DFT results

compound; case; method; remark; result
a free-standing (100) film of 8 cation layers cut from non-polar orthorhombic (Pbcn) Hf0.5Zr0.5O2; indexed on a 4.9 × 5.7 × 5.2 Å cell, Hf and Zr in alternate planes, bare; r2SCAN on r2SCAN+rVV10 geometries; not checked against measurements; "surface energy (mean of both faces) 2.03 J/m2; energy relative to the bulk monoclinic (P21/c) phase 577.9 meV per cation; energy of the crystal that it was cut from relative to the bulk monoclinic (P21/c) phase 107.4 meV per cation; magnitude of the difference between its faces' vacuum levels 0.00 eV"
a free-standing (112) film of 8 cation layers cut from tetragonal (P42/nmc) HfO2; indexed on a 3.6 × 3.6 × 5.2 Å cell, 1×2 cell, bare; r2SCAN on r2SCAN+rVV10 geometries; "not checked against measurements; it may have no barrier to the lower form; only metastable"; "surface energy (mean of both faces) 1.80 J/m2; energy relative to the bulk monoclinic (P21/c) phase 659.1 meV per cation; magnitude of the difference between its faces' vacuum levels 0.00 eV"
t-ZrO₂ (101) slab in vacuum (P42/nmc, 5 cation layers); orientation given for a 3.6 × 3.6 × 5.2 Å bulk cell, excess oxygen bound as peroxide, 1 O per 45 Å² cell on each surface; LDA on r2SCAN+rVV10 geometries; not checked against measurements; "surface energy (mean of both faces, relative to the crystal and free O2 at 0 K) 1.25 J/m2; energy relative to the bulk monoclinic (P21/c) phase and free O2 at 0 K 410.5 meV per cation; energy of the crystal that it was cut from relative to the bulk monoclinic (P21/c) phase 54.7 meV per cation; energy change from the bare film (per O added as a peroxide, taking up O2, negative if favorable) -0.446 eV; magnitude of the difference between its faces' vacuum levels 0.00 eV"